| Formula | Case | Method | Remark | Decadic logarithm of the reverse reaction rate constant, k in s⁻¹, at 250 °C |
|---|---|---|---|---|
| bare W(110) | reaction HfCl4 → HfCl3* + Cl* at a full inhibitor layer of ethanethiol (bound by EtSH → C2H5S* + ½ H2; 6.1 per nm²), 1.48 nm² cell, gas at 10 Pa | transition-state theory on rev-vdW-DF2//r2SCAN+rVV10 | not checked against measurements; a product has no bond to the surface, and might desorb; an unconfirmed saddle; other bonds change too; the inhibitors move aside, over an unknown barrier; with estimated vibrations | 8.9 |